Simulation summary

When interstitial H in MgO [Fm-3m] (net spin 0 μB at charge +1 and 1 μB at charge 0) is calculated with DD-r2SCAN (remark: one charge is never the lowest (negative U); other motions may carry the capture; one vibration describes it poorly; from an extrapolated curve; such barriers missed their lab check, and real ones can be far lower), the Marcus capture barrier (hole capture at charge 0) is 0.54 eV. We ran DD-r2SCAN on Bi on Si's site next to interstitial Si in diamond cubic Si [Fd-3m] (net spin 0 μB at charge +1 and 1 μB at charge 0, in a metastable form at charge 0) (remark: such barriers missed their lab check, and real ones can be far lower) and found that its Marcus capture barrier (electron capture at charge +1) is 0.10 eV and its Marcus capture barrier (hole capture at charge 0) is 2.39 eV. We ran HISS on the boron-magnesium pair (B_{C}–Mg_{Si}) in 4H-silicon carbide (on the quasi-cubic site of C and the quasi-cubic site of Si, net spin 2 μB at charge +1 and 1 μB at charge 0, in a metastable form at charge 0) (remark: one charge is never the lowest (negative U); such barriers missed their lab check, and real ones can be far lower) and found that its Marcus capture barrier (electron capture at charge +1) is 0.20 eV. We ran DD-r2SCAN on interstitial O in HfZrO4 [Pc] (net spin 0 μB at charge 0 and 1 μB at charge -1) (remark: a lower electronic state was found; one charge is never the lowest (negative U); the host also self-traps holes; from an extrapolated curve; such barriers missed their lab check, and real ones can be far lower) and found that its Marcus capture barrier (hole capture at charge -1) is 0.01 eV. We ran HSE06 on osmium incorporated on the titanium sublattice (Os_{Ti}) in rutile titanium dioxide [P42/mnm] (net spin 3 μB at charge +1 and 2 μB at charge 0) (remark: the carrier changes its orbital on the way; depends on the cell's size; such barriers missed their lab check, and real ones can be far lower) and found that its Marcus capture barrier (electron capture at charge +1) is 0.01 eV. We ran HISS on the gallium-hydrogen pair (Ga_{Al}–H_{i}) in sapphire (alumina) (net spin 0 μB at charge -1 and 1 μB at charge -2) (remark: from an extrapolated curve; such barriers missed their lab check, and real ones can be far lower) and found that its Marcus capture barrier (electron capture at charge -1) is 0.13 eV. When chlorine incorporated on the oxygen sublattice (Cl_{O}) in monoclinic zirconia [P21/c] (on the O site with 3 Zr neighbours at a mean 2.09 Å, net spin 0 μB at charge +3 and 1 μB at charge +2, in a metastable form at charge +2) is calculated with HSE06 (remark: it has rearranged away from the named sites; the same atoms are lower as another defect; one charge is never the lowest (negative U); one vibration describes it poorly; the host also self-traps holes; from an extrapolated curve; such barriers missed their lab check, and real ones can be far lower), the Marcus capture barrier (hole capture at charge +2) is 0.43 eV. We ran HISS on F on O's site next to a vacancy of Ga in beta-Ga2O3 [C2/m] (on the Ga site with 4 O neighbours at a mean 1.84 Å and the O site with 3 Ga neighbours at a mean 1.91 Å, net spin 1 μB at charge -1 and 0 μB at charge -2, in a metastable form at charge -2) (remark: the host also self-traps holes; such barriers missed their lab check, and real ones can be far lower) and found that its Marcus capture barrier (hole capture at charge -2) is 0.40 eV. When the tin-hydrogen pair (Sn_{Hf}–H_{i}) in baddeleyite-type hafnium oxide (net spin 0 μB at charge -1 and 1 μB at charge -2, in a metastable form at charge -1) is calculated with r2SCAN (remark: one charge is never the lowest (negative U); the pair isn't bound at some charges; the host also self-traps holes; from an extrapolated curve; such barriers missed their lab check, and real ones can be far lower), the Marcus capture barrier (hole capture at charge -2) is 2.11 eV. When Al on Si's site next to Si on N's site in beta-Si3N4 [P63/m] (on the N site with 3 Si neighbours at a mean 1.73 Å, net spin 0 μB at charge 0 and 1 μB at charge -1, in a metastable form at charge -1) is calculated with r2SCAN (remark: one charge is never the lowest (negative U); the pair isn't bound at some charges; the carrier changes its orbital on the way; such barriers missed their lab check, and real ones can be far lower), the Marcus capture barrier (electron capture at charge 0) is 0.01 eV. We ran DD-r2SCAN on rhenium incorporated on the indium sublattice (Re_{In}) in bixbyite indium oxide [Ia-3] (on the In site with 6 O neighbours at a mean 2.19 Å, net spin 1 μB at charge +3 and 2 μB at charge +2) (remark: such barriers missed their lab check, and real ones can be far lower) and found that its Marcus capture barrier (electron capture at charge +3) is 0.08 eV. We ran DD-r2SCAN on Be on Ga's site next to a vacancy of N in wurtzite GaN [P63mc] (net spin 0 μB at charge +2 and 1 μB at charge +1) (remark: one charge is never the lowest (negative U); such barriers missed their lab check, and real ones can be far lower) and found that its Marcus capture barrier (electron capture at charge +2) is 0.44 eV, its classical capture barrier from the configuration-coordinate curves (hole capture at charge +1) is 0.04 eV and its Marcus capture barrier (hole capture at charge +1) is 0.03 eV.